r2SCAN gives NaYAl4Si4 (P4/mmm, tetragonal) (no spin) a ρ of 3.02 g/cm^3, a cohesive energy E_c of 3.98 eV/atom and a N(E_F) of 0.379 per eV per atom.

r2SCAN predicts that SrNi2P2 (I4/mmm, tetragonal) has a ρ of 5.28 g/cm^3, an energy relative to the most stable decomposition products of -1 meV atom⁻¹, a cohesive energy E_c of 4.45 eV/atom and a N(E_F) of 0.59 per eV per atom.

r2SCAN+rVV10 gives Sn4Se3S (Pm, monoclinic) a ρ of 5.81 g/cm^3, an energy relative to the most stable decomposition products of 3 meV atom⁻¹ and a cohesive energy E_c of 3.62 eV/atom.

r2SCAN+rVV10 predicts that Sr2YSb3Te8 (C2/m, monoclinic) has a ρ of 5.35 g/cm^3, an energy relative to the most stable decomposition products of 101 meV atom⁻¹ and a cohesive energy E_c of 3.45 eV/atom.

r2SCAN+rVV10 predicts that Sc2ZrSe3 (P-3m1, trigonal) has a ρ of 5.72 g/cm^3, an energy relative to the most stable decomposition products of 147 meV atom⁻¹, a cohesive energy E_c of 5.36 eV/atom and a N(E_F) of 0.65 per eV per atom.

r2SCAN predicts that K2BaBeI6 (Cmc21, orthorhombic) has a ρ of 3.68 g/cm^3, an energy relative to the most stable decomposition products of 24 meV atom⁻¹ and a cohesive energy E_c of 3.00 eV/atom.

r2SCAN predicts that CaV4O11 (C2/m) has a ρ of 3.08 g/cm^3, an energy relative to the most stable decomposition products of 17 meV atom⁻¹ and a cohesive energy E_c of 5.90 eV/atom.

r2SCAN+rVV10 gives PdZrS2 (P3m1, trigonal) a ρ of 5.64 g/cm^3, an energy relative to the most stable decomposition products of 90 meV atom⁻¹ and a cohesive energy E_c of 5.42 eV/atom.

r2SCAN gives ZrW2O8 (P-3m1) a ρ of 5.29 g/cm^3, an energy relative to the most stable decomposition products of 52 meV atom⁻¹ and a cohesive energy E_c of 6.68 eV/atom. Measurements on ZrW2O8 (P213) find a density of 5.08 g/cm³.

r2SCAN predicts that LiMg2TaN3F (Amm2, orthorhombic) has a ρ of 6.29 g/cm^3, an energy relative to the most stable decomposition products of 95 meV atom⁻¹ and a cohesive energy E_c of 5.21 eV/atom.

r2SCAN+rVV10 predicts that BiIrS (P213) has a ρ of 12.30 g/cm^3, an energy relative to the most stable decomposition products of -44 meV atom⁻¹ and a cohesive energy E_c of 4.77 eV/atom. Measurements on it find a density of 12.41 g/cm³ (pyrite type, 298 K, ordered, X-ray density).

r2SCAN+U gives Cu4Pt3O8 (R-3m, rhombohedral) a ρ of 8.57 g/cm^3 and an energy relative to the most stable decomposition products of 189 meV atom⁻¹.

r2SCAN predicts that Li3MgNiO2F3 (P2/m) has a ρ of 3.69 g/cm^3, an energy relative to the most stable decomposition products of 74 meV atom⁻¹ and a cohesive energy E_c of 4.61 eV/atom.

PBEsol gives Ac2O3 (C2/m, monoclinic) a ρ of 9.29 g/cm^3 and an energy relative to the most stable decomposition products of 24 meV atom⁻¹. Experimentally, Ac2O3 (hexagonal, P-3m1) has a density of 9.19 g/cm³ (293 K).

r2SCAN predicts that W2OsN (P63/mmc, hexagonal) has a ρ of 18.90 g/cm^3, an energy relative to the most stable decomposition products of 16 meV atom⁻¹, a cohesive energy E_c of 7.49 eV/atom and a N(E_F) of 0.30 per eV per atom.

r2SCAN+rVV10 gives BaMnSnBi (I4/mmm, tetragonal) a ρ of 6.81 g/cm^3, an energy relative to the most stable decomposition products of 81 meV atom⁻¹, a cohesive energy E_c of 3.46 eV/atom and a N(E_F) of 0.32 per eV per atom.

r2SCAN gives Cr4SiB4 (Immm, orthorhombic) a ρ of 6.02 g/cm^3, an energy relative to the most stable decomposition products of 18 meV atom⁻¹, a cohesive energy E_c of 5.19 eV/atom and a N(E_F) of 0.34 per eV per atom.

r2SCAN+rVV10 gives ZnRh2Se4 (Fd-3m, cubic) a ρ of 6.91 g/cm^3, an energy relative to the most stable decomposition products of 17 meV atom⁻¹ and a cohesive energy E_c of 4.04 eV/atom.

r2SCAN predicts that Ba2PbGe2 (P4/mbm, tetragonal) has a ρ of 6.40 g/cm^3, an energy relative to the most stable decomposition products of 87 meV atom⁻¹, a cohesive energy E_c of 3.54 eV/atom and a N(E_F) of 0.64 per eV per atom.

r2SCAN predicts that GaAlB2O6 (P21/c, monoclinic) has a ρ of 4.46 g/cm^3 and a cohesive energy E_c of 6.19 eV/atom.

r2SCAN gives Ta6GeSb (Pm-3) a ρ of 15.02 g/cm^3, an energy relative to the most stable decomposition products of 79 meV atom⁻¹, a cohesive energy E_c of 6.94 eV/atom and a N(E_F) of 0.78 per eV per atom.

r2SCAN+rVV10 gives Sn3TeSe2 (Pnma) a ρ of 6.14 g/cm^3, an energy relative to the most stable decomposition products of 17 meV atom⁻¹ and a cohesive energy E_c of 3.45 eV/atom.

r2SCAN gives Y3ZrO6 (R-3) a ρ of 5.20 g/cm^3, an energy relative to the most stable decomposition products of 88 meV atom⁻¹ and a cohesive energy E_c of 7.18 eV/atom.

r2SCAN gives RbLuF4 (P21/m) a ρ of 5.57 g/cm^3, an energy relative to the most stable decomposition products of 16 meV atom⁻¹ and a cohesive energy E_c of 5.37 eV/atom.